Calculated properties

formula; system; theory; remark; minimum energy thermochemically required for the reaction at 0 K [eV]
gas-phase dissociative ionization e⁻ + Zr(OMe)2 → Zr(OMe) + OCH3⁺ (rearranged) + 2 e⁻; -; ωB97M-V//ωB97X-D3(BJ); "not checked against measurements; a ground state's spin is unsure; spin-contaminated"; 12.02
electron-impact fragmentation of Si2H3 gas into the cation SiHSiH⁺ and the atomic anion H⁻; parent molecule: disilenyl radical; ωB97M-V//ωB97X-D3(BJ); not checked against measurements; 9.29
gas-phase dissociative ionization e⁻ + AsH2(OiPr) → AsH2⁺ + OiPr + 2 e⁻; -; PBE0-D3(BJ)//ωB97X-D3(BJ); not checked against measurements; 12.20
electron-impact fragmentation of WO3 gas into the cation WO2⁺ and the atomic anion O⁻; -; CCSD(T)//ωB97X-D3(BJ); not checked against measurements; 13.41
the gas-phase dissociative ionization e⁻ + WH2F4 → WHF4 + H⁺ + 2 e⁻; -; r2SCAN-D4//ωB97X-D3(BJ); not checked against measurements; 15.86
gas-phase dissociative ionization e⁻ + InH(OMe) → In(OMe) + H⁺ + 2 e⁻; -; PBE0-D3(BJ)//ωB97X-D3(BJ); not checked against measurements; 14.50
gas-phase EI fragmentation H2O2 + e⁻ → [HO2]⁺ + H + 2e⁻; parent molecule: hydrogen peroxide; B2GP-PLYP-D3(BJ)//ωB97X-D3(BJ); this method's mean absolute error is over its lab check's limit; 14.77
gas-phase dissociative electron attachment e⁻ + Zr(allyl)Cl3 → ZrCl3⁻ + allyl; -; r2SCAN-D4//ωB97X-D3(BJ); "not checked against measurements; a ground state's spin is unsure"; 1.29
electron-impact fragmentation of HfCl2(NH3) gas into the cation HfCl(NH3)⁺ and the atomic anion Cl⁻; -; B2GP-PLYP-D3(BJ)//ωB97X-D3(BJ); not checked against measurements; 7.26
gas-phase dissociative ionization e⁻ + Ir(allyl)(CO)2 → Ir(CO)2⁺ + allyl + 2 e⁻; -; PBE0-D3(BJ)//ωB97X-D3(BJ); "not checked against measurements; a ground state's spin is unsure"; 11.91
gas-phase dissociative ionization e⁻ + SiH3(tBu) → SiH2(tBu) + H⁺ + 2 e⁻; -; r2SCAN-D4//ωB97X-D3(BJ); not checked against measurements; 17.35
gas-phase DEA channel Pd(PF3)3 + e⁻ → Pd(PF3)2⁻ + PF3; -; B2GP-PLYP-D3(BJ)//ωB97X-D3(BJ); not checked against measurements; 0.32
neutral loss of OH on electron ionization of gaseous SbO(OH) (products: SbO⁺ + OH + 2 e⁻); -; PBE0-D3(BJ)//ωB97X-D3(BJ); not checked against measurements; 11.78
gas-phase dissociative ionization e⁻ + C5Me5H → C5Me5 + H⁺ + 2 e⁻; parent molecule: pentamethylcyclopentadiene; ωB97M-V//ωB97X-D3(BJ); -; 16.74
gas-phase EI fragmentation TeCl3 + e⁻ → [TeCl2]⁺ + Cl + 2e⁻; -; B2GP-PLYP-D3(BJ)//ωB97X-D3(BJ); not checked against measurements; 10.33
gas-phase dissociative electron attachment e⁻ + Si(iBu)Cl3 → SiCl3⁻ + iBu; -; r2SCAN-D4//ωB97X-D3(BJ); not checked against measurements; 0.84
the gas-phase dissociative ionization e⁻ + HfCl2(NH2) → HfCl2 + NH2⁺ + 2 e⁻; -; PBE0-D3(BJ)//ωB97X-D3(BJ); not checked against measurements; 15.66
the gas-phase dissociative electron attachment e⁻ + AlH(OiPr) → AlH + OiPr⁻; -; PBE0-D3(BJ)//ωB97X-D3(BJ); not checked against measurements; 1.83
the gas-phase dissociative electron attachment e⁻ + GaMe2(NEtMe) → GaMe2 + NEtMe⁻; -; PBE0-D3(BJ)//ωB97X-D3(BJ); not checked against measurements; 2.74
electron-impact ion-pair formation from gas-phase Co(OH)2 yielding Co(OH)⁺ and OH⁻; -; r2SCAN-D4//ωB97X-D3(BJ); not checked against measurements; 10.75
the gas-phase ion-pair formation e⁻ + W(NH2) → W⁺ + NH2⁻ + e⁻; -; CCSD(T)//ωB97X-D3(BJ); "not checked against measurements; a ground state's spin is unsure"; 10.72
electron-impact ion-pair formation from gas-phase SeO2(OH) yielding SeO2⁺ and OH⁻; -; ωB97M-V//ωB97X-D3(BJ); not checked against measurements; 10.90
electron-induced ion-pair dissociation of gaseous GaH2(NH3) into NH3⁺ and GaH2⁻; -; ωB97M-V//ωB97X-D3(BJ); not checked against measurements; 9.60
gas-phase dissociative electron attachment e⁻ + SiF(NHMe) → Si(NHMe)⁻ + F; -; CCSD(T)//ωB97X-D3(BJ); "not checked against measurements; a ground state's spin is unsure"; 6.26